Crystal & Space group & Case & Theory & Result \\
\hline
In$_2$Ga$_2$STe$_5$ & #8 & S$_{Te}^{×}$ defect (next to 1 Ga and 2 In), 30 atoms per supercell & HSE06 & calculated max. energy gap near E$_F$ 0.634 eV; calculated ε(lowest unoccupied) − ε(highest occupied) 0.634 eV \\
HfZrN & #10 & - & PBEsol & DOS within ~0.4 eV of E$_F$ 0.713 states/eV per atom; Hill-averaged shear modulus G$_H$ 68.48 GPa; VRH-averaged elastic modulus E 181.1 GPa; energy relative to the composition-weighted average of Hf$_2$N and Zr$_2$N in their P$\bar{3}$m1 forms -1.888 meV atom⁻¹; polycrystalline Poisson's ratio ν (Hill average) 0.322; longitudinal sound velocity v$_l$ (polycrystalline) 5.085 km s⁻¹ \\